formula & symmetry & case & method & electron affinity (EA) [eV] \\
\hline
barium tungsten oxide (BaWO4) & I41/amd & (110) face, 11.3 Å film & DFT (r2SCAN) & 2.68 \\